compound; case; method; remark; result
substrate-free HfO2 film 8 cation layers thick, cut parallel to the (-101) plane of the monoclinic P21/c crystal; O adatoms bound as peroxide, 1 per 35 Å² on each surface; r2SCAN+rVV10; "the same calculation in HSE06 missed its lab check; the k-mesh can miss a band edge"; E_vac − E_VBM(bulk) averaged over both surfaces 8.37 eV
free-standing (100) slab of tetragonal (P42/nmc) ZrO2 with 8 cation layers; H2O adsorbed on both surfaces at 5 per 37 Å² each, indexed to lattice parameters 3.6, 3.6 and 5.2 Å; r2SCAN+rVV10; "not checked against measurements; some molecules are loosely bound and turn easily; sensitive to the arrangement of H; the k-mesh can miss a band edge"; "mean ionization potential (IP) of the top and bottom surfaces 6.05 eV; average electron affinity (EA) of the top and bottom surfaces 1.42 eV; calculated E_g (counting any surface states) 4.64 eV"